DFT results

Within PBE, the (110) surface of NbWC2 (P4/mmm) (4.4 Å film) (remark: doubtful: it includes the strain energy of another functional's geometry) is found to have a surface energy per unit area of 1.39 J m⁻².
the CrMoCN (11-20) surface (P3m1, #156) (film thickness 8.4 Å) was studied in vdW-DF-cx (remark: doubtful: it includes the strain energy of another functional's geometry), where its surface energy per unit area equals 2.99 J m⁻².